* PdBaF₆ (Fm3̄m, #225): PBEsol ΔEf -2.33 eV atom⁻¹
* SnHfGe₂O₈ (Cmm2, #35): r2SCAN+rVV10 (remark: doubtful: it includes the strain energy of another functional's geometry) ΔEf -2.33 eV atom⁻¹
* AuAg2In (I-4m2): LAK (remark: doubtful: it includes the strain energy of another functional's geometry) ΔEf -0.04 eV atom⁻¹
* SnCd3STe3 (Pm): r2SCAN ΔEf -0.41 eV atom⁻¹
* AlGaAsN (P3m1, #156): PBEsol ΔEf -0.26 eV atom⁻¹
* Ni₂FeY₃ (P4/mmm, #123): MACE-MPA-0 (machine-learned potential) ΔEf -0.18 eV atom⁻¹
* chalcopyrite InAgS₂ (I4̄2d, #122): PBEsol ΔEf -0.44 eV atom⁻¹
* Hf₃Si (I4/mmm, #139): r2SCAN ΔEf -0.27 eV atom⁻¹
* Zn₂AuCaSi (I4mm, #107): HSE06 ΔEf -0.44 eV atom⁻¹
* Ga₃Fe₄ (I4/mmm, #139): r2SCAN+rVV10 ΔEf -0.06 eV atom⁻¹
* Al₃AgRu₄Ti₂ (P4mm, #99): r2SCAN+rVV10 ΔEf -0.67 eV atom⁻¹
* BaSrCdBr6 (Imm2): r2SCAN+SOC ΔEf -2.00 eV atom⁻¹
* Al₃Ru₄Ta (P4/mmm, #123): HSE06 (remark: doubtful: it includes the strain energy of another functional's geometry) ΔEf -0.94 eV atom⁻¹
* PbMgSe₂ (Pmn2₁, #31): r2SCAN ΔEf -0.95 eV atom⁻¹
* SrTiF6 (R-3m): rev-vdW-DF2 ΔEf -3.71 eV atom⁻¹
* Bi₂Mg₂S₄BrCl (Cm, #8): vdW-DF3-opt1 ΔEf -1.18 eV atom⁻¹
* SnCdAg₂STe₃ (Cm, #8): N12 ΔEf -0.19 eV atom⁻¹
* Cr₄NbTaC₄N₂ (Imm2, #44): LDA (remark: doubtful: it includes the strain energy of another functional's geometry) ΔEf -0.45 eV atom⁻¹
* Au₂InSb (Pm, #6): PBEsol ΔEf -0.13 eV atom⁻¹
* HfGaSi (Imma): r2SCAN+SOC ΔEf -0.19 eV atom⁻¹
* Co₂SbAsO₂ (P2₁, #4): HSE06 ΔEf -0.54 eV atom⁻¹
* GaZnCo₆Si₄ (P6/mmm, #191): AM05 (remark: doubtful: it includes the strain energy of another functional's geometry) ΔEf -0.45 eV atom⁻¹
* Rh₃NbGe₂ (P4/mmm, #123): PBEsol ΔEf -0.44 eV atom⁻¹
* Ba2SrRuS6 (I4/m): r2SCAN ΔEf -1.40 eV atom⁻¹
* AuPdTi (I4mm, #107): rev-vdW-DF2 (remark: doubtful: it includes the strain energy of another functional's geometry) ΔEf -0.61 eV atom⁻¹
* CsNaS (P-6m2): vdW-DF-cx ΔEf -1.27 eV atom⁻¹
* CuCoMn₂Y₂Ge₄ (C222, #21): r2SCAN+rVV10 ΔEf -0.61 eV atom⁻¹
* WLiRbO₄ (I4̄, #82): r2SCAN+D3(BJ)-ATM ΔEf -2.41 eV atom⁻¹
* CuAu-ordered Ga₀.₅Al₀.₅N: PET-MAD-S 1.6+D3(BJ) (machine-learned potential) ΔEf -1.20 eV atom⁻¹
* ordered In₀.₂Ga₀.₈As (R3m, #160): PET-MAD-S 1.6+D3(BJ) (machine-learned potential) ΔEf -0.41 eV atom⁻¹
* PbBaTe₂ (R3̄m, #166): rSCAN (remark: doubtful: it includes the strain energy of another functional's geometry) ΔEf -1.26 eV atom⁻¹
* TiAgZnCd (P4mm): r2SCAN ΔEf -0.09 eV atom⁻¹